First-principles data

Compound, Case, Method, Remark, Result
"hydrogen-passivated (2×1) reconstruction of the germanium (001) surface, outside the reaction site", "reaction PH3(g) → PH2* + H* (dissociative adsorption) at the two atoms of one dimer (bare Ge and bare Ge), 2.56 nm² cell", RPBE//r2SCAN+rVV10, not checked against measurements, precursor-state adsorption energy before reaction (negative = bound) -0.41 eV; ΔE_rxn from the separated reactants to the product -1.01 eV
hydroxylated monoclinic HfO2(-111) with 2.3×10¹⁴ terminal and 2.3×10¹⁴ bridging OH/cm², "etch step HBr(g) → Br (on 1 Hf) + H (on 1 O) (HBr splitting its H-Br bond, starting over Hf and O), 1.31 nm² cell", RPBE//r2SCAN+rVV10, not checked against measurements, adsorption energy of the unreacted molecule (negative = exothermic) 0.04 eV; ΔE from the separated reactants to the product -0.94 eV
"hydrogen-passivated (2×1) reconstruction of the silicon (001) surface, outside the reaction site", "reaction H2O(g) → OH* + H* (dissociative adsorption) at the two atoms of one dimer (bare Si and bare Si), 2.36 nm² cell", HSE06-D3(BJ)//r2SCAN+rVV10, not checked against measurements, precursor-state adsorption energy before reaction (negative = bound) -0.75 eV; ΔE_rxn from the separated reactants to the product -2.65 eV
bare platinum (111) facet, "etch step NF3(g) → F (on 1 Pt) + NF2 (on 1 Pt) (NF3 breaking its N-F bond), 1.07 nm² cell", rev-vdW-DF2//r2SCAN+rVV10, not checked against measurements; its electronic state is in doubt, adsorption energy of the unreacted molecule (negative = exothermic) -0.13 eV; ΔE from the separated reactants to the product -1.27 eV
OH-covered a-SiO2 with 4.1 OH sites per nm², "reaction O-H* + InMe3 → O-InMe2* + CH4 (first ligand exchange), 1.45 nm² cell", r2SCAN+rVV10, not checked against measurements; one patch of a glass that a learned potential made, "energy of adsorption of the unreacted species (exothermic taken as negative) -0.84 eV; E_rxn (non-interacting reactants to non-interacting products) -1.94 eV; ΔE (separated reactants → adsorbed products, before desorption) -2.04 eV; energy change on desorption of the product molecule (adsorbed → gas) 0.10 eV"
"fluorinated α-Al2O3(0001), θ(F) = 15.3 nm⁻²", "ligand transfer F* + GeCl4 → Cl* + GeFCl3, which hands Cl to a top Al atom (originally bonded to 3 O and 3 F), 1.37 nm² cell", rev-vdW-DF2//r2SCAN+rVV10, not checked against measurements, "adsorption energy of the unreacted molecule (negative = exothermic) -0.26 eV; E_rxn for the most stable form of the surface found, isolated reactants to isolated products 1.22 eV"
"β-Si3N4(0001), surface coverage 6.0 NH2 nm⁻² and 6.0 NH nm⁻²", "reaction N-MoF5* + N2H4 → N-MoF4(NHNH2)* + HF (co-reactant's ligand exchange; following N-H* + MoF6 → N-MoF5* + HF; the grafted Mo is bonded to one N of the surface; one surface proton has also moved), 1.50 nm² cell", ωB97M-V//r2SCAN+rVV10, not checked against measurements, "precursor-state adsorption energy before reaction (negative = bound) -0.80 eV; reaction energy from separated reactants to separated products, best site found 0.09 eV"
bare palladium (111) facet, "etch step SF6(g) → F (on 1 Pd) + F (on 3 Pd) + SF4 (on 1 Pd), where the SF4 is held only through its F, with no bond from its S to the surface (SF6 breaking its S-F bond), 1.05 nm² cell", rev-vdW-DF2//r2SCAN+rVV10, not checked against measurements; its electronic state is in doubt, adsorption energy of the unreacted molecule (negative = exothermic) -0.19 eV; ΔE from the separated reactants to the product -0.73 eV